First-principles data

At the rev-vdW-DF2 level, the reaction CH2NCH* → CH2N* + CH* on Mo/Si-terminated tetragonal MoSi2(110) (remark: not checked against measurements) shows a reaction energy E<sub>rxn</sub>, non-interacting separate adsorbates of -1.31 eV.

At the r2SCAN+rVV10 with HSE06 band edges level, sodium at an interstitial site in 1T-hafnium(IV) sulfide (in the growth that favours it most, with chemical potentials relative to the elements of -1.61 eV for Na) (remark: a lower state may be missing; not checked against measurements) shows an E<sub>form</sub> at the VBM (q = +1) of -1.33 eV and a midgap formation energy of -0.40 eV.

According to PBEsol on r2SCAN+rVV10 geometries, anatase TiO2 with 2 In for Ti and 2 Sb for Ti in 8 formula units (lowest arrangement found, stress-free, space group P2221, the ideal anatase cell's axes a ≤ b) (remark: not checked against measurements) has an average a-axis dynamical effective charge of indium of 3.78 e, a mean In BEC along b of 3.78 e, a mean Born effective charge Z*<sub>cc</sub> of In of 3.56 e, an average a-axis dynamical effective charge of titanium of 5.33 e, a mean Ti BEC along b of 5.33 e and a mean Born effective charge Z*<sub>cc</sub> of Ti of 5.22 e.

At the RPBE on r2SCAN geometries level, lithium diffusion via vacancies in elemental ruthenium (P6<sub>3</sub>/mmc) (on Ru's site, paired with a vacancy of Ru) (remark: the same calculation in r2SCAN missed its lab check on differences between solutes) shows an E<sub>a</sub> for diffusion, equilibrium c<sub>v</sub> of 4.25 eV and an activation energy of diffusion at a fixed vacancy concentration of 1.60 eV.

At the transition-state theory on optB88-vdW//r2SCAN+rVV10 (no better than guessing on published processes) level, the initial uptake of tricarbonyl(trimethylenemethane)ruthenium after the inhibitor butylphosphonic acid (100 Pa; a layer with a one-molecule gap in each cell wherever it stays, which leaves SiOCH with none) on bare Ru(0001) versus methylated amorphous SiO2 (a model of SiOCH), with 2.8 Si-CH3 and 1.4 OH per nm² (precursor at 10 Pa) (remark: r2SCAN+rVV10 missed its lab check on sticking probabilities; first steps on ideal surfaces, not a film's selectivity; one patch of a glass that a learned potential made; the limits are for a further step that takes 1 s or no time; the slab may have a lower form; this approach missed its lab check on selectivity; uptake on Ru(0001) is rough; uptake on SiOCH may be too low) shows a lower bound on log10 of the ratio of uptake rates, Ru(0001) to SiOCH, at 250 °C of -14.0 and an upper end of the range of log10(rate on Ru(0001) / rate on SiOCH) for uptake at 250 °C of -12.3.

According to r2SCAN meta-GGA, shear displacement of 1/2[1-10] across the (111) slip plane in carbon (Fd-3m) (in the shuffle set, under 2% compressive biaxial strain in the plane) (remark: not checked against measurements) has an unstable stacking fault energy γ<sub>usf</sub> with in-plane relaxation also allowed of 9059 mJ/m² and a position of the unstable stacking fault as a fraction of the slip vector (normal and lateral relaxation) of 0.5.

At the one-shot HSE06 on r2SCAN+rVV10 orbitals and geometries level, a free-standing β-Ga<sub>2</sub>O<sub>3</sub> (100) slab (C2/m phase) with 6 cation layers (indexed on a 12.2 × 3.0 × 5.8 Å cell, 2×1 cell, with 4 HF taken up on each face per 35 Å² cell) (remark: this method missed its lab check; some molecules are loosely bound and turn easily; sensitive to the arrangement of H; the k-mesh can miss a band edge) shows an ionisation potential from the bulk valence band maximum averaged over the two faces of 9.18 eV.

According to ωB97M-V//ωB97X-D3(BJ), gaseous 1,3-C4F6 (name: hexafluoro-1,3-butadiene) has a C 2p weight in the hole orbital created by vertical ionization of 64 %, a F 2p weight in the hole orbital created by vertical ionization of 30 %, a fraction of the orbital vacated by vertical ionization not spanned by the occupied free-atom shells of 7 % and an RMS radius of the vertically ionized orbital of 1.9 angstrom.